First-principles data

SrAu<sub>3</sub>In<sub>3</sub> in Pmmn, neutral Au vacancy (VAu) (7-fold site), 28-atom cell; PBEsol (remark: doubtful); density of states N(E) averaged over approximately E<sub>F</sub> ± 0.4 eV: 0.407 states/eV per atom
LaZrAs in P4/nmm, (1 0 0) face, 10.4 Å film; mBEEF; density of states N(E) averaged over approximately E<sub>F</sub> ± 0.2 eV: 0.951 states/eV per atom
Rb3BAs2 in C2/c, (110) surface, 19.5 Å film; HSE06; mean nearest-neighbour distance: 2.595 Å; distance between the top and bottom atomic planes of the slab: 17.94 Å; minimum interatomic distance: 1.862 Å
InGaB<sub>2</sub>As<sub>4</sub> in P1, (0 1 0) face, 9.2 Å film; LDA; E<sub>vac</sub> − E<sub>VBM</sub>: 5.11 eV
Nb<sub>4</sub>GaSb<sub>2</sub> in I4/mcm, (1 0 1) face, 8.9 Å film; PBEsol; surface energy σ: 1.92 J/m²
K2Ni4TeSe3 in Amm2; HSE06; density of states N(E) averaged over approximately E<sub>F</sub> ± 0.4 eV: 0.358 states/eV per atom
SrCa<sub>2</sub>Zn<sub>2</sub>Ga<sub>2</sub> in R-3m; PBEsol; density of states N(E) averaged over approximately E<sub>F</sub> ± 0.2 eV: 0.397 states/eV per atom; Hill shear modulus: 26.21 GPa; Young's modulus E in the Hill approximation: 62.86 GPa; elastic stiffness coefficient c<sub>11</sub>: 93.87 GPa; elastic stiffness coefficient c<sub>12</sub>: 21.64 GPa; elastic stiffness coefficient c<sub>13</sub>: 21.96 GPa
BaPt<sub>2</sub>Sb<sub>2</sub> in C2/m, neutral Pt vacancy (VPt) (next to 1 Pt and 4 Sb), 40-atom cell, from the pure elements; rev-vdW-DF2 (remark: doubtful: it includes the strain energy of another functional's geometry); energy of formation: 0.38 eV